Computed values

LaCu3Si2 (C2/m, no. 12) by r2SCAN, with independent particles → k_film(365 nm) 2.39, optical constant n of the film at a wavelength of 365 nm 2.33